First-principles data

PBEsol run on Ba2Te2SeS3 (Fmm2) (remark: doubtful: the cell and its end members may not have kept one structure) finished: excess enthalpy over a mechanical mixture of P4mm BaTeSe2 and P4mm BaTeS2 = 7.552 meV atom⁻¹